DFT results

We ran r2SCAN with HSE06 band edges on the Rh self-interstitial in RhF$_{3}$ in R$\bar{3}$c (in the growth that favours it most) and found that its formation energy (E$_{F}$ = E$_{g}$/2) is 4.04 eV.
When a MoCrSr$_{2}$O$_{6}$(001) slab in C2/m (outermost layer half a plane of Cr, subsurface O) is calculated with r2SCAN+U, the Cr surface-atom displacement along the outward normal, referenced to the slab center is -0.39 Å.
We ran r2SCAN+rVV10 on an Al$_{2}$TeSe$_{4}$(101) slab in I4/m (outermost layer Se, subsurface Al, Se and Te) and found that its γ$_{surf}$ is 0.46 J/m².
We ran r2SCAN+rVV10 on a Sn$_{4}$TeSe$_{3}$(001) slab in Pm (outermost layer half a plane of Te, subsurface 2 Sn and, on the other side, outermost layer half a plane of Te, subsurface Se) and found that its surface energy averaged over both terminations is 0.46 J/m² and its mean direction-averaged surface stress (tensile positive) is 1.0 N/m.
We ran r2SCAN on the (10-1) surface of alpha-Cu2P2O7 in C2/c (ending in O over O (out of CuO), O (out of PO), P (out of PO), Cu (out of CuO) and O, from the bulk band edges) and found that its E$_{vac}$ − E$_{VBM}$ is 8.08 eV.
When an As atom occupying a Se lattice site in orthorhombic SiSe$_{2}$ in Ibam is calculated with HSE06, the ε(0/+) − E$_{v}$ is 0.54 eV, the donor ionization energy (0/+) is 2.16 eV, the acceptor ionization energy (-/0) is 1.61 eV and the E$_{c}$ − ε(-/0) is 1.09 eV.
When a CdCuAgSiSe$_{4}$(101) slab in I$\bar{4}$ (outermost layer half a plane of Cd, subsurface Se, from the bulk band edges) is calculated with HSE06, the E$_{vac}$ − E$_{VBM}$ is 5.65 eV.
When a ThO$_{2}$(110) slab in Fm$\bar{3}$m (outermost layer half a plane of ThO$_{2}$, subsurface ThO$_{2}$, from the bulk band edges) is calculated with r2SCAN, the CBM depth below vacuum is 0.60 eV.
We ran HSE06 on an O monovacancy in ScY$_{3}$O$_{6}$ in R$\bar{3}$ (site 18f at 0.03 0.21 0.4) (remark: further charges may be stable) and found that its ε(2-/-) − E$_{v}$ is 6.08 eV and its E$_{c}$ − ε(2-/-) is 0.11 eV.
When a Co atom occupying a Zn lattice site in Ga$_{2}$ZnSe$_{4}$ in P$\bar{4}$2m is calculated with r2SCAN with HSE06 band edges (remark: further charges may be stable), the unpaired electron number in the q = +1 state is 4, the unpaired electron number in the q = 0 state is 3 and the unpaired electron number in the q = -1 state is 2.
When a neutral Cu vacancy in TlCuPO4 in C2/c (Cu-rich) is calculated with r2SCAN, the formation enthalpy is 3.37 eV.
We ran r2SCAN+rVV10 on Pu$_{2}$TeI$_{2}$ in R$\bar{3}$m and found that its first-neighbor distance r(Pu–Te) is 3.14 Å and its first-neighbor distance r(Pu–I) is 3.19 Å.
We ran r2SCAN+rVV10 on a ZrHfS$_{6}$(001) slab in Pm (outermost layer 2 S, subsurface Hf, from the bulk band edges) and found that its CBM depth below vacuum is 4.99 eV.
We ran HSE06 on As on Se's site in wurtzite ZnSe in P63mc (remark: further charges may be stable) and found that its ε(0/+) − E$_{v}$ is 0.20 eV, its donor ionization energy (0/+) is 2.25 eV, its acceptor ionization energy (-/0) is 0.61 eV and its E$_{c}$ − ε(-/0) is 1.84 eV. As measured, ZnSe (F-43m) has a defect level above the valence band of 0.7 eV (for As, acceptor, Se site) and a defect level above the valence band of 110 meV (for As, acceptor).
We ran r2SCAN with HSE06 band edges on P on Zn's site in chalcopyrite ZnSnP2 in I-42d and found that its ε(2+/3+) − E$_{v}$ is 0.23 eV, its E$_{c}$ − ε(2+/3+) is 1.44 eV, its ε(+/2+) − E$_{v}$ is 0.55 eV, its E$_{c}$ − ε(+/2+) is 1.12 eV, its ε(0/+) − E$_{v}$ is 1.00 eV and its donor ionization energy (0/+) is 0.68 eV.
When a randomly substituted solid solution of ZnO$_{0.938}$Te$_{0.062}$ in P6$_{3}$mc is calculated with r2SCAN, the V/N is 12.5 Å³ per atom.
When an elpasolite YNaCs$_{2}$Cl$_{6}$(111) slab (outermost layer half a plane of Na, subsurface CsCl$_{3}$, from the bulk band edges) is calculated with r2SCAN+rVV10, the CBM depth below vacuum is 0.71 eV.
We ran r2SCAN on the (101) surface of Pr2Be2GeO7 in P-421m (ending in Pr over 2 O, from the bulk band edges) (remark: 4f levels left out) and found that its CBM depth below vacuum is 1.10 eV.
When a Ba$_{3}$Ge$_{2}$B$_{6}$O$_{16}$(011) slab in P$\bar{1}$ (outermost layer half a plane of Ba, subsurface B, from the bulk band edges) is calculated with HSE06, the E$_{vac}$ − E$_{VBM}$ is 6.10 eV.
We ran RPA+ on HSE06's orbitals on K diffusion via vacancies in rock salt KF (charge state -1) and found that its single-hop diffusion barrier at the shortest hop distance of 3.76 Å is 0.77 eV.
We ran r2SCAN with HSE06 band edges on the O self-interstitial in Cr$_{2}$GaRbO$_{8}$ in C2/m (remark: further charges may be stable) and found that its unpaired electron number in the q = +1 state is 1, its unpaired electron number in the q = 0 state is 0.00 and its unpaired electron number in the q = -1 state is 1.
When Ga on Al's site next to Ga on Al's site in wurtzite AlN in P63mc is calculated with r2SCAN, the relative energy of the most stable configuration found at 4.37 Å separation (q = 0, closest pair set to zero) is -0.01 eV.
When a FeMoTa$_{4}$(100) slab in P4/mmm (outermost layer Ta$_{2}$Fe, subsurface Ta$_{2}$Mo) is calculated with r2SCAN, the work function φ is 3.80 eV.
We ran r2SCAN+U on a Na$_{2}$UO$_{5}$B(100) slab in Cmcm (outermost layer NaO, subsurface UO$_{3}$B) and found that its γ$_{surf}$ is 0.65 J/m².